InGa5N6 (P3m1), -1.5% biaxial strain in the (0001) plane by r²SCAN → volume 11.8 Å³/atom
body-centered cubic molybdenum by PBE → density of states at the Fermi level 0.604 states/eV per atom, mean Fermi velocity 7.955 10⁵ m/s, shear modulus (Hill average) 120.2 GPa, Young's modulus (Hill average) 312.4 GPa, elastic constant C11 463.2 GPa, elastic constant C12 157.6 GPa; vs expt.: shear modulus = 117 GPa (297 K), Young's modulus = 329 GPa (fibre), C11 = 460 GPa (bcc), C12 = 176 GPa (bcc)
CuLiO2 (C2/m), P = 10 GPa by PET-OMAD-S+D3(BJ) (machine-learned potential) (remark: without LO-TO splitting) → highest zone-center phonon frequency 665 cm-1
LiNa2SbO4 (P-6m2) by revPBE → formation energy -1.17 eV/atom
Si7C (P3m1) by PBEsol → theoretical band gap 0.00 eV
Ge3HfSn2S9 (Cmmm) by PET-OMat-S (machine-learned potential) → lowest optical phonon at the zone centre (negative if imaginary) -215.1 cm⁻¹
ordered Ga0.5Al0.5Sb (R3m), uniaxial strain ε = -2.25% along [0001] by PBEsol → mean transverse strain 0.509 %
InZr2C MAX phase (P63/mmc) by WC → density of states within about 0.2 eV of the Fermi level 0.282 states/eV per atom
Janus SnSSe (P3m1) by GW (G₀W₀@PBE) → theoretical smallest direct gap 1.871 eV
CsCl-type CoTi by SCAN → density of states within about 0.2 eV of the Fermi level 0.558 states/eV per atom, mean Fermi velocity 4.452 10⁵ m/s, spin polarisation near the Fermi level 54.91 %, largest spin moment on one atom 1.391 μB
HfPbH6 (R-3m) by PW91 → density of states within about 0.2 eV of the Fermi level 0.142 states/eV per atom
ordered Zr0.25Ti0.75N (R-3m) by PBE → density of states within about 0.2 eV of the Fermi level 0.412 states/eV per atom
rhombohedral barium titanate, uniaxial strain ε = +1.5% along [0001] by revPBE → mean electron effective mass 1.09 m_e; vs expt.: unstrained BaTiO3 (phase not stated): electron mass = 10 m_e (smallest effective mass, slightly oxygen-deficient)
ZrNbN2 (P3m1), +0.75% shear deformation between [0001] and [1-100] by r2SCAN+rVV10 → density of states within about 0.2 eV of the Fermi level 0.655 states/eV per atom, mean Fermi velocity 3.045 10⁵ m/s
vanadium(III) oxychloride (Pmmn), -2.4% equibiaxial strain in (001) by LAK → largest spin moment on one atom 1.860 μB; vs expt.: unstrained VOCl (orthorhombic, Pmmn): ordered moment = 1.48 μB (for V, 4 K)
hafnium nitride (Fm-3m), in the unit cell of InN by PBEsol → elastic Debye temperature 449.6 K; vs expt.: unstrained HfN (NaCl type, Fm-3m): Debye temperature = 291 K (298 K, diffraction, X-ray Debye-Waller factors)
indium antimonide-I, (001) plane strained biaxially by +3%, remaining dimensions unchanged by PBE → energy relative to the unstrained cell 15.74 meV/atom, mean in-plane stress, positive in tension 2.138 GPa
TiSSe (P3m1) by LDA → density of states within about 0.2 eV of the Fermi level 0.268 states/eV per atom, mean Fermi velocity 3.702 10⁵ m/s
VAl (P-6m2) by PBE → density of states within about 0.2 eV of the Fermi level 0.690 states/eV per atom
Zr2AlC MAX phase (P63/mmc), -1% uniaxial strain along [0001] by PBEsol → density of states within about 0.2 eV of the Fermi level 0.342 states/eV per atom, energy relative to the unstrained cell 1.150 meV/atom, uniaxial stress, positive in tension -2.082 GPa
Cr3KO8 (C2/m), spin polarisation off by LDA+U (remark: doubtful: it includes the strain energy of another functional's geometry) → energy relative to the ferromagnetic start 738.0 meV per Cr atom
PdPtSi (P63/mmc) by PBE → volume 14.6 Å³/atom
V2Nb2GeSi (P4mm) by SevenNet-l3i5 (machine-learned potential) → volume 15.2 Å³/atom
Hf3GeO8 (P2/m) by r²SCAN → formation energy -3.34 eV/atom
wurtzite beryllium oxide, +1.12% shear deformation between [0001] and [11-20] by PBEsol → mean distance to the nearest neighbour 1.643 Å, shortest distance from Be to its first shell of neighbours 1.643 Å, longest distance from Be to its first shell of neighbours 1.654 Å
Al2GaScO6 (R3) by MACE-MPA-0 (machine-learned potential) → elastic constant C44 95.59 GPa, Poisson's ratio (Hill average) 0.276, longitudinal speed of sound in a polycrystal 8.537 km/s, transverse speed of sound in a polycrystal 4.752 km/s, elastic Debye temperature 738.4 K
Ge4S2SeTe (Pm) by r2SCAN+rVV10 → theoretical smallest direct gap 0.996 eV
ReMoSe4 (P-6m2) by r²SCAN → density of states within about 0.2 eV of the Fermi level 0.602 states/eV per atom
Sr2MgGe2O7 (P-421m), +0.5% uniaxial strain along [001] by r²SCAN → volume 14.9 Å³/atom
zinc-blende gallium bismuthide, uniaxial strain ε = +0.8% along [001] by PBEsol+D3(BJ) → volume 30.6 Å³/atom
ZnHg2Te3 (C2) by r2SCAN+D3(BJ) (remark: doubtful) → hole mass (harmonic mean over directions) 0.529 m_e
ordered Sc0.75Al0.25N (R-3m), uniaxial strain ε = -2.4% along [0001] by PBEsol → energy relative to the unstrained cell 8.407 meV/atom, uniaxial stress, positive in tension -10.40 GPa